First-principles data

Al$_2$AsGaInSb$_3$ [Cm] | DFT-LDA | electron effective mass m*: 0.12 mₑ